DFT results

potassium sodium oxide (KNaO) (F$\bar{4}$3m)
functional: PBE
static relative permittivity: 9.7

HfZrO4 (Pmmn)
functional: HSE06@PBE
calculated energy gap: 6.23 eV

cadmium(II) iodide (CdI$_{2}$), free-standing 2D crystal, under an in-plane biaxial strain of -1.5%
functional: PBEsol
calculated smallest direct gap: 2.630 eV

niobium molybdenum nitride (NbMoN$_{2}$) (P$\bar{3}$m1), +1.5% shear deformation between [1$\bar{1}$00] and [0001]
functional: PET-MAD-S 1.6 (machine-learned potential)
strain energy E$_{s}$: 1.903 meV/atom
tangential stress: 3.926 GPa

intermetallic Ag$_{6}$ZnAl (P4/mmm)
functional: PET-OMAD-S (machine-learned potential)
arithmetic mean of the Voigt and Reuss shear moduli: 33.43 GPa
modulus of elasticity (Hill average): 91.11 GPa
elastic constant C$_{11}$: 136.6 GPa
elastic constant C$_{12}$: 97.26 GPa
elastic constant C$_{13}$: 97.81 GPa
elastic constant C$_{33}$: 136.4 GPa

manganese nickel fluoride (MnNiF$_{4}$) (Cmmm)
functional: PET-OMat-S (machine-learned potential)
arithmetic mean of the Voigt and Reuss shear moduli: 35.39 GPa
modulus of elasticity (Hill average): 94.34 GPa

CoZrP2 (P4/nmm)
functional: PBE
electronic density of states near the Fermi level (within about 0.2 eV): 0.641 states/eV per atom
arithmetic mean of the Voigt and Reuss shear moduli: 85.30 GPa
modulus of elasticity (Hill average): 217.3 GPa
elastic constant C$_{11}$: 276.2 GPa
elastic constant C$_{12}$: 100.3 GPa
elastic constant C$_{13}$: 105.2 GPa

HfO2 (P42/nmc), +1.2% uniaxial strain along [001]
functional: PBEsol
cell parameter a: 3.560 Å
length of lattice vector c: 5.206 Å
ρ$_{calc}$: 10.59 g cm⁻³
average nearest-neighbor distance ⟨d$_{NN}$⟩: 2.062 Å
shortest bond length from Hf to its first coordination sphere: 2.062 Å
first-shell Hf bond distance (max.): 2.062 Å
experiment: unstrained HfO2 (phase not stated): density = 10.2 g/cm³